According to transition-state theory on HSE06-D3(BJ)//r2SCAN+rVV10, the reaction O-[C4H12NSi]* + MoCl5 → O-MoCl4* + [C4H12NSi]Cl at a full inhibitor layer of bis(dimethylamino)dimethylsilane (bound by SiMe2(NMe2)2 + H* → SiC4H12N* + C2H7N; 0.7 per nm²) on model SiOCH: methylated a-SiO2, 2.8 Si-CH3 nm⁻², 1.4 OH nm⁻² (1.45 nm² cell, gas at 10 Pa) (remark: not checked against measurements; its electronic state is in doubt; one patch of a glass that a learned potential made; the adsorbed precursor is ionized, so this holds only at about one per cell; the slab may have a lower form; with estimated vibrations) has a log10(net TOF / s⁻¹) at 250 °C, without competing reactions of -20.8, a log10(net TOF / s⁻¹) at 400 °C, without competing reactions of -16.4 and a log10(net TOF / s⁻¹) at 550 °C, without competing reactions of -13.5.
At the rev-vdW-DF2 on r2SCAN+rVV10 geometries level, the reaction Si-N + H2O → Si-OH + H-N of one molecule with one Si-N bond in hydrogenated amorphous silicon nitride (SiN:H) with 20% H (modelled as Si44N62H26) (at one 1.8 Å bond picked as typical, with the attacked Si bonded to 4 N, and the leaving N to 3 Si at angles of 113° and 140° to the bond) (remark: the same calculation in r2SCAN+rVV10 missed its lab check on reaction energies; the glass is a bond-switching model; the attacked bond doesn't fully break; includes a lasting rearrangement of the glass) shows a reaction energy ΔE referenced to the isolated molecule and the bare glass, negative if favorable of 1.38 eV.
According to DFT (r2SCAN), ruthenium [P6_3/mmc, no. 194] (under a constant hydrostatic tension of 2 GPa, in tension along [2-1-10], other stresses relaxed, stress and strain counted from the hydrostatic state) has a volume change at 1% tensile strain of 0.5 %, a volume change at 2.5% tensile strain of 1.3 %, a volume change at 5% tensile strain of 2.7 %, a volume change at 7.5% tensile strain of 3.8 %, a volume change at 10% tensile strain of 4.9 % and a volume change at 12.5% tensile strain of 5.6 %.
According to r2SCAN + spin-orbit coupling + Boltzmann transport with a constant mean free path, Mo3NiB3 [Cmcm, no. 63] (r2SCAN structure, axes a < b < c) (remark: not checked against measurements) has an orbital magnetoresistance with the field perpendicular to the current (three-axis average, field × mean free path = 100 T nm) of 2.6 %, an orbital magnetoresistance with the field perpendicular to the current (three-axis average, field × mean free path = 1000 T nm) of 52 %, an orbital LMR at B × MFP = 100 T nm (mean of three axes) of 0.81 % and an orbital LMR at B × MFP = 1000 T nm (mean of three axes) of 15 %.
According to HSE06 (relaxed in HSE06), H interstitial in amorphous In-Ga-O (In:Ga = 1:1) (180-atom sample no. 1, Fermi level at the conduction band minimum, against ½H2) (remark: a learned potential made the glass; not checked against measurements) has an E_form (q = +1, most stable site) of -1.09 eV and a minimum formation energy across sites in the -1 charge state, excluding non-hydride configurations at -1 of 0.78 eV.
At the LC-ωPBE-D3(BJ)/SMD//B3LYP-D4 with no outer waters level, the aqueous conversion of [Sn(C2H4O2)(OH)(H2O)2]⁺ (distorted seesaw, singlet, ligand bound by 1 carboxyl O, protonated at carboxyl O) to [Sn(C2H3O2)(H2O)2]⁺ (pyramidal, with the ion at the apex, singlet, ligand bound by 2 carboxyl O) (balanced by liquid water; ligand, in any protonation state: acetate) (remark: not checked against measurements) shows a change in standard Gibbs free energy at 25 °C of -11.2 kJ mol⁻¹.
At the LAK ΔSCF on r2SCAN geometries level, an In atom (neighbours O at 2.03, 2.06, 2.23, 2.29, 2.31 and 2.35 Å; nearest metal Zn at 2.99 Å; 2.68 Å from the defect) at interstitial H (charge +1; as a hydroxyl; nearest metals In at 2.7 Å, In at 2.7 Å, In at 2.8 Å, In at 3.2 Å and Ga at 3.4 Å) in In-Ga-Zn oxide (amorphous, 2:1:1 metal atomic ratio) (remark: not checked against measurements; a learned potential made the glass; without the cell's charged background, about 0.2 eV higher per unit of positive charge) shows a ΔEB(In 3d) with respect to the pristine-film In average of 0.27 eV.
At the ωB97X-D3(BJ) level, the gas-phase reaction Ru(C2H5)Cp(CO)2 + Si(OH)(CH3)(OSiH3)2 → Ru(OSi(CH3)(OSiH3)2)Cp(CO)2 + C2H6 (second reactant: a molecular model of a silanol beside a methyl; surface modeled: a low-k organosilicate) shows an entropy of reaction at 298 K and 1 bar of -55.0 J/(mol K) and a change in zero-point energy on reaction of 0.3 kJ mol⁻¹.
According to r2SCAN+rVV10, the band of the free O-H stretch of hydrogen-bonded OH2 bonded to Hf (3 modes per cell) on hydroxylated m-HfO2(-111) surface (coverages in nm⁻²: terminal OH 2.3, bridging OH 2.3, H2O 2.3) (1.3 nm² cell) (remark: such values missed their lab check in r2SCAN+rVV10) has an intensity-weighted ⟨ν̃_harm⟩ of 3711 cm-1 and a harmonic wavenumber with deuterium substituted for hydrogen of 2700 cm-1.
At the hybrid DFT (HSE06) level, C on Al's site in MgAl2O4 spinel [Fd-3m] (remark: this method missed its lab check on levels) shows a zero-phonon energy for hole capture at a centre of charge 0 of 4.31 eV, a Franck–Condon shift for hole capture at charge 0 of 2.35 eV, a mean energy of the phonons coupled to hole capture by a centre of charge 0 of 85 meV, a HR factor S, lower limit (h⁺ capture, charge state 0) of 27.5, a classical barrier for nonradiative hole capture in charge state 0 of 0.41 eV and a free-to-bound emission peak (radiative hole capture, initial q = 0) of 1.96 eV.
According to DFT (r2SCAN), C at the Σ17 (530)/[001] STGB of body-centered cubic Mo (most stable interstitial site, one solute atom per 0.87 nm²) (remark: this method missed its lab check) has a solute segregation energy, referenced to an interstitial site in bulk Mo (negative values favour segregation) of -2.28 eV.
At the r2SCAN-D4//ωB97X-D3(BJ) level, the gas-phase dissociative electron attachment e⁻ + TiCl2(OtBu) → TiCl(OtBu) + Cl⁻ (remark: not checked against measurements) shows a thermodynamic threshold (T = 0 K) of 1.34 eV.
According to ωB97M-V//r2SCAN+rVV10, the etch step *AlF3 + *O + HF(g) + HF(g) → *AlF3-F + *O-H + HF(g) (HF splitting its H-F bond over AlF3 and O, with a second HF as the proton's relay) on fluorinated α-Al2O3(0001), with 15.3 bridging F per nm² (1.37 nm² cell) (remark: not checked against measurements; a lower path may exist; a surface atom is also pulled from its site) has an Ea from the adsorbed state of 3.78 eV, a transition state energy with respect to the separated reactants of 3.28 eV and a reverse barrier from the adsorbed products of 3.30 eV.
According to DFT (r2SCAN), a Ga atom (bonded to 4 O; 3.15 Å from the defect) at an O vacancy holding one H (charge -1; as H on metal; the missing O was bonded to 3 In; nearest metals In at 2.0 Å, In at 2.2 Å, In at 2.3 Å, Ga at 3.2 Å and Zn at 3.6 Å) in amorphous InGaZnO4 of low density (4.75 g/cm³) (remark: not checked against measurements; a learned potential made the glass; it may ionize in a larger cell; metals trap two of the electrons, and in HSE06 such forms are almost never as stable as charge +1; without the cell's charged background, about 0.2 eV higher per unit of positive charge; with the core hole its sign may differ) has an initial-state Ga 1s core-level binding energy shift relative to the Ga average in the defect-free film of -0.22 eV and an initial-state chemical shift of the Ga 1s XPS binding energy from the same atom's defect-free value of -0.09 eV.
According to r2SCAN+rVV10, BuOH adsorbed on TiN(111), with a full layer of O in the places of the next N (coverage 1.08 per nm², intact) (remark: an idealized termination; a bond of the surface opens) has an energy cost of deforming the surface to its adsorbed geometry of 1.40 eV, an energy cost of distorting the adsorbate from its free geometry to its adsorbed geometry of 0.08 eV, a ΔE_int of the deformed adsorbate and slab of -2.22 eV and a change in nonlocal dispersion energy on adsorption of -0.29 eV.
According to r2SCAN-D4//ωB97X-D3(BJ), the gas-phase dissociative ionization e⁻ + TiCl2(NH2) → TiCl(NH2) + Cl⁺ + 2 e⁻ (remark: not checked against measurements) has a thermodynamic threshold (T = 0 K) of 18.00 eV.